Simulation summary

Compound & Symmetry & System & Functional & Remark & Result \\
\hline
β-Si$_{3}$N$_{4}$ & - & vacancy–Al complex (V$_{\mathrm{N}}$–Al$_{\mathrm{Si}}$), in its lowest form at each charge & DD-r2SCAN & the supercell may bias an open shell's anisotropy; not checked against measurements & slope of the formation energy with tensile biaxial strain in the (001) plane (charge -1, Fermi level at the valence band top) -33 meV/%; slope of the formation energy with tensile strain under uniaxial stress along [100] (charge -1, Fermi level at the valence band top, minimum over orientations) -114 meV/%; slope of the formation energy with tensile strain under uniaxial stress along [100] (charge -1, Fermi level at the valence band top, maximum over orientations) 46 meV/% \\
V_O near the a-HfO$_{2}$/a-InGaZnO$_{4}$ interface & - & 1.5 Å into the amorphous HfO2 from interface 2, total charge +1, reaction: H in the O vacancy → the vacancy + H on a nearby anion & r2SCAN meta-GGA & one path at one site in one model; not checked against measurements & forward barrier 1.03 eV; reverse barrier 0.79 eV; reaction energy (final less initial state) 0.24 eV \\
solid Co(C14H24N2)(C5H5) (C14H24N2 has SMILES C(C=NC1CCCCC1)=NC1CCCCC1) & - & molecular crystal, space group P-1, 2 formula units per primitive cell & rev-vdW-DF2 & - & mean Co-N bond length 1.858 Å; mean Co-C bond length 2.056 Å; shortest intermolecular C-H contact 2.61 Å; shortest intermolecular H-H contact 2.11 Å; shortest intermolecular C-C contact 3.54 Å; shortest intermolecular Co-C contact 3.90 Å \\
a 2-atom Ru cluster on bare α-Al2O3(0001) & - & lowest flat-lying form & r2SCAN+rVV10 & the flat form isn't level & shortest Ru-Ru distance within the cluster 2.18 Å; shortest distance to a surface O atom 2.04 Å; net Bader charge on the cluster -0.10 e; net Hirshfeld spin moment on the cluster 2.2 μB; adhesion energy against the free cluster frozen in this shape (positive if bound) 3.26 eV \\
NiSi (nickel silicide) & Pnma & free-standing (100) slab, 0.77 nm thick,, 12 atomic layers, both faces Si-terminated and cut 0.87 Å above the next Ni layer, with 5.4 N atoms/nm² adsorbed in an ordered layer on the top face & r2SCAN meta-GGA & this method missed its lab check on elements' work functions; partly reconstructed from the ideal cut & work function (mean of the top and bottom faces) 4.95 eV \\
intermetallic RuAl & Pm-3m & Ar at a vacancy trap on the Al sublattice, Ar next to 7 Al and 7 Ru, one Ru atom moved from its own site to a site of Al & r2SCAN meta-GGA & - & shortest Ar-Al distance 2.57 Å; shortest Ar-Ru distance 2.76 Å; distance of Ar from the nearest ideal Ru site (a vacated one) 0.32 Å \\
neutral N atom interacting with a neutral Mg atom in vacuum & - & lowest electronic state found, classical scattering by the repulsive part of the potential, N striking Mg at rest, by laboratory energy & scalar-relativistic r2SCAN & not checked against measurements & nuclear stopping cross section (at 158 eV) 128 eV Å²; nuclear stopping cross section (at 473 eV) 193 eV Å²; nuclear stopping cross section (at 1576 eV) 272 eV Å²; nuclear stopping cross section (at 4729 eV) 296 eV Å² \\
α-cristobalite SiO2(101) with 4.9 single silanols per nm² & - & O atom (in C5H14InO; bonded to H, C and In; accepting an H bond from O, donating an H bond to O) of reacted InMe2(OiPr) (turned into C5H14InO (with H from the slab, on O)), coverage 0.61 per nm² & HSE06 ΔSCF on r2SCAN+rVV10 geometries & its lab check passed, but had no case like this; other products may be lower & core-level O 1s binding energy (from the vacuum level of the adsorbate-free surface, calibrated to one measured line) 538.92 eV; core-level O 1s binding-energy shift (relative to the substrate's own line) 0.97 eV \\
amorphous Si$_{40}$C$_{44}$H$_{60}$ (SiC:H, [H] = 42 at.%) & - & reaction Si-C + H2 → Si-H + H-C of one molecule with one Si-C bond, at one 2.1 Å bond picked for a low product, with the attacked Si bonded to 4 C, and the leaving C to 4 Si at angles of 98°, 109° and 128° to the bond & PBE0-D3(BJ) on r2SCAN+rVV10 geometries & the same calculation in r2SCAN+rVV10 missed its lab check on reaction energies; the glass is a bond-switching model & reaction energy (from the free gas and the empty glass, negative if favourable) -0.91 eV \\
gas-phase reaction GaH2Br → GaH + HBr & - & - & ωB97M(2)//PBE0-D3(BJ) & not checked against measurements & reaction enthalpy at 298 K 195.4 kJ/mol \\
amorphous indium-gallium oxide (3:1 In:Ga) & - & In atom (neighbours O at 2.08, 2.13, 2.18, 2.28, 2.29 and 2.30 Å; nearest metal In at 3.26 Å; 4.43 Å from the defect) at an O vacancy (charge +1; the missing O was bonded to 2 In and 2 Ga; nearest metals Ga at 1.8 Å, Ga at 2.2 Å, In at 2.5 Å, In at 2.6 Å and In at 3.6 Å) & LAK on r2SCAN geometries & a learned potential made the glass; it may ionize in a larger cell; this form is never the stable one in HSE06 & net s spin on the atom (in its PAW sphere) 0.003 electrons; net p spin on the atom (in its PAW sphere) 0.001 electrons; net d spin on the atom (in its PAW sphere) 0.000 electrons \\
hydroxylated monoclinic ZrO2(-111), with 4.5 bridging OH per nm², carrying the product of MoCl5 → MoCl4* + Cl* & - & H2 adsorbed, 1.33 nm² cell & r2SCAN+rVV10 & the precursor's own reaction is doubtful; the reference surface relaxed to a lower form & shortest distance from the molecule's H to the surface's H 2.13 Å; net Bader charge of the adsorbed molecule 0.00 e \\
adsorbed SiH$_{2}$SiH$_{2}$ on Si-terminated tetragonal WSi$_{2}$(112) & - & - & rev-vdW-DF2 & some starts fell apart, so it may be short-lived & shortest bond from adsorbate Si to surface Si 2.38 Å; Si-H bond length within the adsorbate 1.50 Å; Si-Si bond length within the adsorbate 2.41 Å \\
low-k organosilicate glass (SiCOH) with a 1:3 CH3:Si ratio (Si$_{30}$C$_{10}$O$_{55}$H$_{30}$ supercell) & - & one NO molecule, at one cell's lowest site, centred 2.65 Å from the nearest atom of the undisturbed glass, closest contact O to H 2.68 Å & rev-vdW-DF2 on r2SCAN+rVV10 geometries & not checked against measurements; the glass is a bond-switching model; the search can miss sites where the gas takes an electron or reacts & solution energy (from the free gas, negative if bound) -0.27 eV \\
intermetallic RhAl & Pm-3m & H at a vacancy trap on the Al sublattice, H next to 2 Rh and 1 Al & PBEsol on rescaled r2SCAN geometries & not checked against measurements & binding energy of interstitial H to the vacancy (positive if they attract, without zero-point energy) 0.96 eV; binding energy of interstitial H to the vacancy (positive if they attract, with zero-point energy from r2SCAN) 0.97 eV \\
H interstitial in 1:4:1 (In:Ga:Zn) amorphous In-Ga-Zn oxide & - & 174-atom sample no. 1 & r2SCAN meta-GGA & a learned potential made the glass; not checked against measurements; the RPA puts such levels lower in energy & transition level below conduction band (+1/-1, between each charge's most stable site, counting only the hydride at -1) -0.47 eV; transition level below conduction band (+1/-1, between each charge's most stable site) -0.47 eV \\
w-Al$_{0.75}$Sc$_{0.25}$N with Mg at 18.8% of the metal sites and charge-balancing vacancies at 6.25% of the N sites & - & stress-free, one quasi-random Al27Sc12Mg9N45 cell, single domain & r2SCAN meta-GGA & the same calculation in r2SCAN+rVV10 missed its lab check; uncertain, as one strain is very soft & piezoelectric constant d33 95.7 pm/V; piezoelectric constant d31 -29.0 pm/V; piezoelectric constant d15 -2.1 pm/V \\
YAl$_{3}$N$_{4}$ (yttrium aluminum nitride) & Cm & Co atom occupying an Y lattice site (Co$_{\mathrm{Y}}$), an ordered alloy & HSE06 hybrid DFT & - & distance from the Co atom to its nearest neighbour, N (charge +3) 1.82 Å; displacement of the Co atom from the lattice site (charge +3) 0.45 Å; distance from the Co atom to its nearest neighbour, N (charge +1) 1.83 Å; displacement of the Co atom from the lattice site (charge +1) 0.04 Å; distance from the Co atom to its nearest neighbour, N (charge 0) 1.90 Å; displacement of the Co atom from the lattice site (charge 0) 0.03 Å \\
diamond cubic Si & Fd-3m & S–Ge complex (S$_{\mathrm{Si}}$–Ge$_{\mathrm{Si}}$), charge +2, atom: S with 3 Si at 2.39 to 2.40 Å and 1 Ge at 2.59 Å, part of the defect & r2SCAN ΔSCF & such values missed their lab check, which had only other elements; one k-point can split like atoms by about 0.3 eV & initial-state part of the S 2p shift (relative to S on Si's site at charge 0) 1.16 eV \\
O-deficient, Mg-doped monoclinic HfO$_{2}$ (P21/c), 3.12% of cation sites holding Mg and 1.56% of O sites empty for charge neutrality & - & clamped to the polar phase's (001) plane at +1% biaxial strain, in its own lowest orientation, one quasi-random Hf31MgO63 cell & DFT (PBEsol) & not checked against measurements & energy relative to the polar Pca21 film -57.7 meV per formula unit \\
breakdown of surface-bound CH$_{2}$C(C)CHCHC to adsorbed CHCHC and CH$_{2}$CC fragments on (010)-oriented ScSi (Sc/Si surface termination, unit cell edges c < a < b) & - & - & optB88-vdW//rev-vdW-DF2 & the same calculation in rev-vdW-DF2 missed its lab check & activation barrier from the adsorbed reactant 1.33 eV \\
thermal ALD of IrSi on Si-terminated IrSi(011) (axes b < a < c) from Ir(CH2CHCH2)3, then SiH3N(CH3)2 & - & doses: 10 Pa for 2 s then 100 Pa for 10 s, with 5 s purges & a mean-field microkinetic model on rev-vdW-DF2 (worse than guessing on published processes) & this model missed its lab check; growth from the precursor alone may be false; the model has no sink for the precursor's carbon, so any that stays limits growth; no growth of IrSi, with solid C favoured; that may be false, as this functional puts deposition too far uphill & net Ir growth per cycle (200 °C) 0.051 atoms/nm²; net Si growth per cycle (200 °C) 0.085 atoms/nm² \\
HfO$_{2}$ (hafnium oxide) & Pca2$_{1}$ & Ru diffusing interstitially, path: the lowest for long-range travel along one line, charge +2 & DFT (PBEsol) & not checked against measurements & migration barrier 3.67 eV \\
HfH* → Hf* + H* step on the (100) surface of HfN with mixed Hf/N termination & - & - & harmonic transition-state theory on r2SCAN+rVV10//rev-vdW-DF2 & the same calculation in rev-vdW-DF2 missed its lab check on barriers; the program warned about an electronic state & log10 of the forward rate constant in s⁻¹ (200 °C) 3.5; log10 of the forward rate constant in s⁻¹ (300 °C) 5.2; log10 of the forward rate constant in s⁻¹ (400 °C) 6.4; log10 of the backward rate constant in s⁻¹ (300 °C, per site at unit coverages) 9.9 \\
NbN (niobium nitride) & Fm-3m & in tension along [111], other stresses relaxed & r2SCAN meta-GGA & in r2SCAN the structure is unstable, or nearly so, even before it's strained & volume change (at 45% tensile strain) 20.9 %; volume change (at 47.5% tensile strain) 22.7 %; volume change (at 50% tensile strain) 24.3 %; volume change (at 52.5% tensile strain) 26.1 %; volume change (at 55% tensile strain) 27.9 %; volume change (at 57.5% tensile strain) 29.7 % \\
W in place of one Ti atom 0.2 Å below the Si/Ti-terminated Ti5Si3(0001) surface & - & - & rev-vdW-DF2 & - & height of W above the clean surface's top atoms -0.52 Å; displacement of W from the lattice site 0.52 Å; distance from W to the nearest Si 2.55 Å; distance from W to the nearest Ti 2.69 Å; Bader charge of W -0.52 e; largest displacement of a host atom 0.11 Å \\
SiH4 adsorbed on Mo(110) & - & - & r2SCAN+rVV10//rev-vdW-DF2 & the same calculation in rev-vdW-DF2 missed its lab check; some starts fell apart, so it may be short-lived & adsorption energy (negative if bound) -2.78 eV \\
amorphous InGaZnO$_{4}$ with a low mass density of 5.24 g cm⁻³ & - & O atom (bonded to 1 In, 2 Ga and 1 Zn; 3.29 Å from the defect) at interstitial H (charge +1; as a hydroxyl; nearest metals In at 2.6 Å, Zn at 2.6 Å, Ga at 2.7 Å, In at 2.8 Å and Zn at 2.8 Å) & HSE06 on r2SCAN geometries & such values missed their lab check; a learned potential made the glass & quadrupole coupling C_Q of ¹⁷O 5.14 MHz \\
t-phase (P42/nmc) Hf$_{0.75}$Zr$_{0.25}$O$_{2}$ with an uncompensated O-vacancy concentration of 4.69% of O sites & - & stress-free, one quasi-random Hf24Zr8O61 cell & DFT (PBEsol) & the same calculation in r2SCAN+rVV10 missed its lab check; functionals disagree widely & mean static permittivity (at fixed strain) 81.6; lowest principal static permittivity (at fixed strain) 19.1; middle principal static permittivity (at fixed strain) 102.8; highest principal static permittivity (at fixed strain) 122.9 \\
(100)-oriented germanium with a bare surface of tilted dimers in p(2×2) periodicity & - & etch step ClF3(g) → ClF2 (on 1 Ge) + F (on 1 Ge) (ClF3 breaking its Cl-F bond), 1.28 nm² cell & r2SCAN+rVV10 & - & change in the cell's outward dipole (with the products adsorbed, from the surface before the step) -0.52 e Å \\
an isolated pair of neutral N and Cs atoms & - & lowest electronic state found, relative to the separate atoms & scalar-relativistic ωB97M-V & not checked against measurements & interaction energy (0.2 Å apart) 7103.5 eV; interaction energy (0.25 Å apart) 4384.1 eV; interaction energy (0.3 Å apart) 2892.2 eV; interaction energy (0.35 Å apart) 2016.2 eV; interaction energy (0.4 Å apart) 1454.4 eV; interaction energy (0.45 Å apart) 1064.7 eV \\
reaction Co(iPr-amd)* → Co(CH3CH(CH2)NC(CH3)NCH(CH3)CH3)* + H* on Al/Co-terminated CoAl(110) & - & iPr-amd: N,N'-diisopropylacetamidinate & optB88-vdW//rev-vdW-DF2 & the same calculation in rev-vdW-DF2 missed its lab check; the program warned about an electronic state & activation barrier from the adsorbed reactant 0.90 eV \\